DFT results

1. Zr$_{3}$Rh$_{2}$Au in P4/mmm: DFT-r2SCAN mean Zr Bader volume 14.0 Å3, mean Rh Bader volume 21.8 Å3, mean Au Bader volume 24.8 Å3
2. Y6Rh2Au in Immm: DFT-r2SCAN mean Y Bader volume 20.7 Å3, mean Rh Bader volume 30.7 Å3, mean Au Bader volume 41.6 Å3
3. Mg$_{3}$Ga$_{7}$ in C2/m: DFT-r2SCAN mean Mg Bader volume 6.4 Å3, mean Ga Bader volume 22.9 Å3
4. Sr$_{4}$SBr$_{6}$ in P4$_{2}$/nmc: r2SCAN+rVV10 mean Sr Bader volume 19.8 Å3, mean S Bader volume 45.4 Å3, mean Br Bader volume 40.2 Å3
5. Mg$_{2}$FePtO$_{6}$ in R3: r2SCAN+U mean Mg Bader volume 4.7 Å3, mean Fe Bader volume 7.5 Å3, mean Pt Bader volume 11.9 Å3, mean O Bader volume 12.6 Å3
6. LiNbO$_{3}$ in P2$_{1}$/c: DFT-r2SCAN mean Li Bader volume 3.2 Å3, mean Nb Bader volume 9.3 Å3, mean O Bader volume 15.8 Å3
7. Ac$_{3}$Al$_{4}$Si$_{6}$ in P$\bar{3}$m1: DFT-r2SCAN mean Ac Bader volume 26.5 Å3, mean Al Bader volume 9.2 Å3, mean Si Bader volume 30.8 Å3
8. CrP$_{2}$O$_{7}$ in P2$_{1}$/c: r2SCAN+U mean Cr Bader volume 6.7 Å3, mean P Bader volume 2.8 Å3, mean O Bader volume 15.2 Å3
9. Mg4IrPdGe2 in P-6m2: DFT-r2SCAN mean Mg Bader volume 6.5 Å3, mean Ir Bader volume 37.1 Å3, mean Pd Bader volume 31.4 Å3, mean Ge Bader volume 22.8 Å3
10. Hf$_{4}$CoNi$_{3}$ in Pmm2: DFT-r2SCAN mean Hf Bader volume 14.3 Å3, mean Co Bader volume 17.7 Å3, mean Ni Bader volume 17.5 Å3
11. Sr2AgGaF8 in C2/m: DFT-r2SCAN mean Ag Bader volume 24.1 Å3, mean Sr Bader volume 17.0 Å3, mean Ga Bader volume 6.5 Å3, mean F Bader volume 15.1 Å3
12. BaCu$_{3}$Pd$_{4}$O$_{12}$ in Im$\bar{3}$: r2SCAN+U mean Ba Bader volume 18.4 Å3, mean Cu Bader volume 9.4 Å3, mean Pd Bader volume 10.9 Å3, mean O Bader volume 10.4 Å3
13. GaMoO$_{4}$ in I4$_{1}$md: r2SCAN+U mean Ga Bader volume 6.9 Å3, mean Mo Bader volume 9.6 Å3, mean O Bader volume 11.8 Å3
14. β-NiZn in Pm$\bar{3}$m: DFT-r2SCAN mean Ni Bader volume 12.0 Å3, mean Zn Bader volume 11.1 Å3
15. HfWAl$_{6}$ in P4/mmm: DFT-r2SCAN mean Hf Bader volume 16.7 Å3, mean W Bader volume 32.5 Å3, mean Al Bader volume 12.9 Å3
16. NaCuPS$_{4}$ in I4/mcm: DFT-r2SCAN mean Na Bader volume 10.3 Å3, mean Cu Bader volume 15.5 Å3, mean P Bader volume 10.0 Å3, mean S Bader volume 30.2 Å3